formula & system & method & remark & Ir 4f7/2 binding energy (referenced to the Fermi level, calibrated to one measured line) [eV] & XPS chemical shift of Ir 4f7/2 from the substrate component [eV] & initial-state part of BE(Ir 4f7/2) − BE(substrate Ir 4f7/2) [eV] & core-hole screening contribution to the Ir 4f7/2 BE shift relative to the substrate signal [eV] \\
\hline
bare Ir(111) & surface Ir atom (bonded to 9 Ir, and to C of the adsorbate; 0.1 Å above the adsorbate-free surface's top heavy atom; one of 2 alike) beside the adsorbed product of the step Et* → CH2=CH2* + H* (earlier: Et is adsorbed alone), coverage 0.98 per nm² & r2SCAN ΔSCF on r2SCAN+rVV10 geometries & the product may have lower forms & 60.44 & -0.37 & -0.47 & 0.10 \\